formula & system & theory & remark & result \\
\hline
free pair of neutral krypton and antimony atoms & lowest electronic state found, classical scattering by the repulsive part of the potential, Kr striking Sb at rest, by laboratory energy & scalar-relativistic r2SCAN & not checked against measurements & nuclear stopping cross section (at 169 eV) 438 eV Å²; nuclear stopping cross section (at 506 eV) 802 eV Å²; nuclear stopping cross section (at 1688 eV) 1470 eV Å²; nuclear stopping cross section (at 5065 eV) 2310 eV Å² \\
amorphous multicomponent oxide with In, Ga and Zn cations in a mole ratio of 4:1:1 & O atom (neighbours Ga at 1.80 Å (which has 4 O), In at 2.13 Å (6 O), In at 2.14 Å (6 O)), defect-free, quenched sample 4 & r2SCAN ΔSCF & not checked against measurements; a learned potential made the glass & core-level O 1s binding-energy shift (relative to its element's mean in the defect-free film) 0.16 eV \\